{"formula": "SrPt2Si2", "sg": "P4/nmm", "xc": "r2SCAN meta-GGA", "width of the hyperbolic range of photon energy [eV]": 0.00, "chroma C*": 16, "lightness L*": 83, "redness a*": -3, "yellowness b*": 16, "least plasma energy over polarisations [eV]": 2.63}
{"formula": "TlGaSe", "sg": "P-3m1", "xc": "r2SCAN meta-GGA", "width of the hyperbolic range of photon energy [eV]": 0.17, "chroma C*": 24, "lightness L*": 70, "redness a*": 7, "yellowness b*": 24, "least plasma energy over polarisations [eV]": 0.06}
{"formula": "BaBeAs2", "sg": "I4/mmm", "xc": "r2SCAN+rVV10", "width of the hyperbolic range of photon energy [eV]": 1.50, "chroma C*": 6, "lightness L*": 56, "redness a*": 5, "yellowness b*": -3, "least plasma energy over polarisations [eV]": 0.13}
{"formula": "ZrAs2", "sg": "Pnma", "xc": "r2SCAN+rVV10", "width of the hyperbolic range of photon energy [eV]": 0.00, "chroma C*": 1, "lightness L*": 76, "redness a*": 0.00, "yellowness b*": -1, "least plasma energy over polarisations [eV]": 1.20}
{"formula": "CaPtSi", "sg": "P213", "xc": "r2SCAN meta-GGA", "width of the hyperbolic range of photon energy [eV]": 0.00, "chroma C*": 4, "lightness L*": 78, "redness a*": 3, "yellowness b*": 2, "least plasma energy over polarisations [eV]": 2.87}
{"formula": "Ta2CSe2", "sg": "P-3m1", "xc": "r2SCAN meta-GGA", "width of the hyperbolic range of photon energy [eV]": 0.13, "chroma C*": 10, "lightness L*": 65, "redness a*": 10, "yellowness b*": 2, "least plasma energy over polarisations [eV]": 0.70}
{"formula": "CaPt6B4", "sg": "P-3m1", "xc": "r2SCAN+rVV10", "width of the hyperbolic range of photon energy [eV]": 0.00, "chroma C*": 8, "lightness L*": 72, "redness a*": 6, "yellowness b*": 6, "least plasma energy over polarisations [eV]": 4.27}
{"formula": "Y4HgTe3", "sg": "Cmmm", "xc": "r2SCAN+rVV10", "width of the hyperbolic range of photon energy [eV]": 0.00, "chroma C*": 6, "lightness L*": 64, "redness a*": 4, "yellowness b*": 5, "least plasma energy over polarisations [eV]": 2.35}
{"formula": "LuOs2Ge2", "sg": "I4/mmm", "xc": "r2SCAN meta-GGA", "width of the hyperbolic range of photon energy [eV]": 0.00, "chroma C*": 2, "lightness L*": 66, "redness a*": 0.00, "yellowness b*": -1, "least plasma energy over polarisations [eV]": 3.92}
{"formula": "ordered Zr0.5Ti0.5Te2", "sg": "P2/m", "xc": "r2SCAN+rVV10", "width of the hyperbolic range of photon energy [eV]": 0.00, "chroma C*": 8, "lightness L*": 63, "redness a*": 8, "yellowness b*": -3, "least plasma energy over polarisations [eV]": 1.61}
{"formula": "ordered Ba0.5Sr0.5Al4", "sg": "P4/mmm", "xc": "r2SCAN meta-GGA", "width of the hyperbolic range of photon energy [eV]": 0.15, "chroma C*": 4, "lightness L*": 82, "redness a*": 1, "yellowness b*": -4, "least plasma energy over polarisations [eV]": 2.18}
{"formula": "ordered Sr0.5Ca0.5CuO2", "sg": "I4/mmm", "xc": "r2SCAN meta-GGA", "width of the hyperbolic range of photon energy [eV]": 1.66, "chroma C*": 15, "lightness L*": 52, "redness a*": 13, "yellowness b*": 6, "least plasma energy over polarisations [eV]": 0.49}
{"formula": "YSc2Te3", "sg": "P63/mmc", "xc": "r2SCAN meta-GGA", "width of the hyperbolic range of photon energy [eV]": 0.00, "chroma C*": 29, "lightness L*": 51, "redness a*": 29, "yellowness b*": 1, "least plasma energy over polarisations [eV]": 2.83}
{"formula": "YPdGa", "sg": "Pnma", "xc": "r2SCAN meta-GGA", "width of the hyperbolic range of photon energy [eV]": 0.00, "chroma C*": 13, "lightness L*": 77, "redness a*": 5, "yellowness b*": 12, "least plasma energy over polarisations [eV]": 3.07}
{"formula": "InTe", "sg": "P63/mmc", "xc": "r2SCAN+rVV10", "width of the hyperbolic range of photon energy [eV]": 0.00, "chroma C*": 8, "lightness L*": 72, "redness a*": -6, "yellowness b*": -5, "least plasma energy over polarisations [eV]": 4.13}
{"formula": "HfAs2", "sg": "Pnma", "xc": "r2SCAN+rVV10", "width of the hyperbolic range of photon energy [eV]": 0.00, "chroma C*": 1, "lightness L*": 76, "redness a*": -1, "yellowness b*": 0.00, "least plasma energy over polarisations [eV]": 1.17}